Simulation summary

BaPt [P6_3/mmc, No. 194], geometry optimized at the r²SCAN level / LAK / ρ₀λ product along a (constant mean free path approximation) 49.5 ×10⁻¹⁶ Ω m² / (ρ₀λ)_c, constant mean free path 42.9 ×10⁻¹⁶ Ω m² / product of bulk resistivity and electron mean free path ρ0λ (constant λ, conductivity averaged over directions) 47.1 ×10⁻¹⁶ Ω m²
Ca2MgPd2 [Immm, No. 71], r2SCAN-optimized geometry with lattice parameters a < b < c / HSE06 / ρ₀λ product along a (constant mean free path approximation) 12.6 ×10⁻¹⁶ Ω m² / ρλ along the b axis at constant λ 14.3 ×10⁻¹⁶ Ω m² / (ρ₀λ)_c, constant mean free path 16.5 ×10⁻¹⁶ Ω m² / product of bulk resistivity and electron mean free path ρ0λ (constant λ, conductivity averaged over directions) 14.3 ×10⁻¹⁶ Ω m²
Ni2ScAl [Fm-3m, No. 225] / RPBE (remark: not checked against measurements) / product of bulk resistivity and electron mean free path, ρ₀λ, for constant mean free path 9.13 ×10⁻¹⁶ Ω m²
BaPtAs2 [Cmcm, No. 63], geometry optimized at the r²SCAN level, axis convention c < a < b / HSE06 / ρ₀λ product along a (constant mean free path approximation) 18.9 ×10⁻¹⁶ Ω m² / ρλ along the b axis at constant λ 57.2 ×10⁻¹⁶ Ω m² / (ρ₀λ)_c, constant mean free path 16.1 ×10⁻¹⁶ Ω m² / product of bulk resistivity and electron mean free path ρ0λ (constant λ, conductivity averaged over directions) 22.6 ×10⁻¹⁶ Ω m²
La3Pd5Si [Imma], r2SCAN structure, axes a < c < b / r2SCAN / ρ₀λ product along a (constant mean free path approximation) 26.1 ×10⁻¹⁶ Ω m² / ρλ along the b axis at constant λ 33.5 ×10⁻¹⁶ Ω m² / (ρ₀λ)_c, constant mean free path 34.6 ×10⁻¹⁶ Ω m² / product of bulk resistivity and electron mean free path ρ0λ (constant λ, conductivity averaged over directions) 30.9 ×10⁻¹⁶ Ω m²
Zr7As4 [C2/m, No. 12], r2SCAN-relaxed structure, b < c < a / r²SCAN + spin-orbit coupling / product of bulk resistivity and electron mean free path ρ0λ (constant λ, conductivity averaged over directions) 28.9 ×10⁻¹⁶ Ω m²
HgPt2Se3 [P-3m1, No. 164], geometry optimized at the r²SCAN level / r²SCAN + spin-orbit coupling / ρ₀λ product along a (constant mean free path approximation) 74.0 ×10⁻¹⁶ Ω m² / (ρ₀λ)_c, constant mean free path 120 ×10⁻¹⁶ Ω m² / product of bulk resistivity and electron mean free path ρ0λ (constant λ, conductivity averaged over directions) 84.9 ×10⁻¹⁶ Ω m²
cubic perovskite ScRh3B, geometry optimized at the r²SCAN level / LAK / product of bulk resistivity and electron mean free path, ρ₀λ, for constant mean free path 12.6 ×10⁻¹⁶ Ω m²
ZrBr [R-3m, No. 166], geometry optimized at the r²SCAN level / LAK (remark: without dispersion, so weakly bound layers or chains may lie too far apart; its Fermi surface is small, so slight doping could change this greatly; it has a gap, or nearly one, in some functional, so may be no metal) / ρ₀λ product along a (constant mean free path approximation) 273 ×10⁻¹⁶ Ω m² / (ρ₀λ)_c, constant mean free path 12400 ×10⁻¹⁶ Ω m² / product of bulk resistivity and electron mean free path ρ0λ (constant λ, conductivity averaged over directions) 405 ×10⁻¹⁶ Ω m²
skutterudite LaPt4Ge12, geometry optimized at the r²SCAN level / HSE06 / product of bulk resistivity and electron mean free path, ρ₀λ, for constant mean free path 17.0 ×10⁻¹⁶ Ω m²
MgNi2Sn [Fm-3m, No. 225] / LAK (remark: not checked against measurements) / product of bulk resistivity and electron mean free path, ρ₀λ, for constant mean free path 8.24 ×10⁻¹⁶ Ω m²
La3Ni4Ga2 [C2/m, No. 12], r2SCAN-relaxed structure, b < c < a / PBEsol / product of bulk resistivity and electron mean free path ρ0λ (constant λ, conductivity averaged over directions) 17.5 ×10⁻¹⁶ Ω m²
La3Pt4 [R-3], r2SCAN structure / HSE06 / ρ₀λ product along a (constant mean free path approximation) 37.4 ×10⁻¹⁶ Ω m² / (ρ₀λ)_c, constant mean free path 19.6 ×10⁻¹⁶ Ω m² / product of bulk resistivity and electron mean free path ρ0λ (constant λ, conductivity averaged over directions) 28.7 ×10⁻¹⁶ Ω m²
Sr2Bi3 [Pnna], r2SCAN structure, axes c < b < a / r²SCAN + spin-orbit coupling (remark: without dispersion, so weakly bound layers or chains may lie too far apart) / ρ₀λ product along a (constant mean free path approximation) 151 ×10⁻¹⁶ Ω m² / ρλ along the b axis at constant λ 35.2 ×10⁻¹⁶ Ω m² / (ρ₀λ)_c, constant mean free path 36.5 ×10⁻¹⁶ Ω m² / product of bulk resistivity and electron mean free path ρ0λ (constant λ, conductivity averaged over directions) 48.1 ×10⁻¹⁶ Ω m²
B19 MoRh [Pmma, No. 51], r2SCAN-optimized geometry with lattice parameters b < a < c / HSE06 (remark: the lattice has imaginary phonons at 295 K in one or more functionals) / ρ₀λ product along a (constant mean free path approximation) 6.90 ×10⁻¹⁶ Ω m² / ρλ along the b axis at constant λ 5.21 ×10⁻¹⁶ Ω m² / (ρ₀λ)_c, constant mean free path 7.48 ×10⁻¹⁶ Ω m² / product of bulk resistivity and electron mean free path ρ0λ (constant λ, conductivity averaged over directions) 6.38 ×10⁻¹⁶ Ω m²
Sc2RuIn [P4/mmm] / RPBE (remark: not checked against measurements) / ρ₀λ product along a (constant mean free path approximation) 23.5 ×10⁻¹⁶ Ω m² / (ρ₀λ)_c, constant mean free path 12.2 ×10⁻¹⁶ Ω m² / orientation-averaged ρ₀λ figure of merit in the constant-mean-free-path approximation 18.0 ×10⁻¹⁶ Ω m²
YIrGe [Pnma, No. 62], r2SCAN-optimized geometry with lattice parameters b < a < c / LAK / ρ₀λ product along a (constant mean free path approximation) 41.8 ×10⁻¹⁶ Ω m² / ρλ along the b axis at constant λ 23.8 ×10⁻¹⁶ Ω m² / (ρ₀λ)_c, constant mean free path 32.0 ×10⁻¹⁶ Ω m² / product of bulk resistivity and electron mean free path ρ0λ (constant λ, conductivity averaged over directions) 30.9 ×10⁻¹⁶ Ω m²
NiH [Fm-3m, No. 225], geometry optimized at the r²SCAN level / HSE06 / product of bulk resistivity and electron mean free path, ρ₀λ, for constant mean free path 7.08 ×10⁻¹⁶ Ω m²
BaNiSn3 [I4mm, No. 107], geometry optimized at the r²SCAN level / r2SCAN / ρ₀λ product along a (constant mean free path approximation) 17.7 ×10⁻¹⁶ Ω m² / (ρ₀λ)_c, constant mean free path 25.7 ×10⁻¹⁶ Ω m² / product of bulk resistivity and electron mean free path ρ0λ (constant λ, conductivity averaged over directions) 19.7 ×10⁻¹⁶ Ω m²
Ti3O [P312, No. 149], geometry optimized at the r²SCAN level / r2SCAN / ρ₀λ product along a (constant mean free path approximation) 44.3 ×10⁻¹⁶ Ω m² / (ρ₀λ)_c, constant mean free path 25.5 ×10⁻¹⁶ Ω m² / product of bulk resistivity and electron mean free path ρ0λ (constant λ, conductivity averaged over directions) 35.5 ×10⁻¹⁶ Ω m²
Ti2AlC MAX phase / TASK (remark: not checked against measurements) / ρ₀λ product along a (constant mean free path approximation) 12.3 ×10⁻¹⁶ Ω m² / (ρ₀λ)_c, constant mean free path 48.5 ×10⁻¹⁶ Ω m² / orientation-averaged ρ₀λ figure of merit in the constant-mean-free-path approximation 16.4 ×10⁻¹⁶ Ω m²
BaPt2Cd4 [P4_2/mnm, No. 136], geometry optimized at the r²SCAN level / PBEsol / ρ₀λ product along a (constant mean free path approximation) 20.5 ×10⁻¹⁶ Ω m² / (ρ₀λ)_c, constant mean free path 13.2 ×10⁻¹⁶ Ω m² / product of bulk resistivity and electron mean free path ρ0λ (constant λ, conductivity averaged over directions) 17.3 ×10⁻¹⁶ Ω m²
Pd5ZnP [P4/mmm, No. 123], geometry optimized at the r²SCAN level / LAK / ρ₀λ product along a (constant mean free path approximation) 17.3 ×10⁻¹⁶ Ω m² / (ρ₀λ)_c, constant mean free path 12.4 ×10⁻¹⁶ Ω m² / product of bulk resistivity and electron mean free path ρ0λ (constant λ, conductivity averaged over directions) 15.3 ×10⁻¹⁶ Ω m²
SrNi2As2 [I4/mmm], r2SCAN structure / r2SCAN / ρ₀λ product along a (constant mean free path approximation) 9.69 ×10⁻¹⁶ Ω m² / (ρ₀λ)_c, constant mean free path 22.5 ×10⁻¹⁶ Ω m² / product of bulk resistivity and electron mean free path ρ0λ (constant λ, conductivity averaged over directions) 12.0 ×10⁻¹⁶ Ω m²